According to r2SCAN+rVV10, PF3 (space group Pnma) has a heat of formation of -2.50 eV per atom.

According to r2SCAN meta-GGA, Pb$_{3}$Cd$_{2}$O$_{8}$ (space group No. 186) has a heat of formation of -1.05 eV per atom.

At the r2SCAN meta-GGA level, Be$_{3}$V$_{2}$O$_{8}$ (space group No. 146) shows a heat of formation of -2.67 eV per atom.

In experiments on WO2 (P21/c), the formation enthalpy is -589.5 kJ/mol (298.15 K). At the r2SCAN+rVV10 level, WO$_{2}$ (space group No. 60) shows a heat of formation of -2.10 eV per atom.

According to r2SCAN meta-GGA, ScTiNbB$_{6}$ (space group No. 183) has a heat of formation of -1.02 eV per atom.

According to r2SCAN meta-GGA, Zn$_{2}$TeO$_{5}$ (space group No. 63) has a heat of formation of -1.34 eV per atom.

At the r2SCAN+rVV10 level, NdAsSe (space group No. 38) shows a heat of formation of -1.71 eV per atom.

According to HSE06 hybrid DFT, ordered Ba$_{0.5}$Sr$_{0.5}$O (space group No. 166) has a heat of formation of -2.64 eV per atom.

At the r2SCAN meta-GGA level, Lu3HfPt4Sn4 (space group P-43m) shows a heat of formation of -1.10 eV per atom.

At the r2SCAN+rVV10 level, CsGeH$_{3}$ (space group No. 11) shows a heat of formation of -0.22 eV per atom.

At the r2SCAN+rVV10 level, BSeCl (space group No. 186) shows a heat of formation of -0.62 eV per atom.

According to HSE06 hybrid DFT, PdGe$_{3}$O$_{8}$ (space group No. 65) has a heat of formation of -1.33 eV per atom.

At the r2SCANh level, LaAlTiSnO6 (space group R3) shows a heat of formation of -3.01 eV per atom.

According to r2SCAN+rVV10, Tl$_{3}$SbS$_{3}$ (space group No. 160) has a heat of formation of -0.43 eV per atom.

According to r2SCAN+rVV10, Mg$_{2}$ZrN$_{2}$ (space group No. 164) has a heat of formation of -1.24 eV per atom.

According to r2SCAN+U, Ni13VO16 (space group P4/mmm) has a heat of formation of -1.29 eV per atom.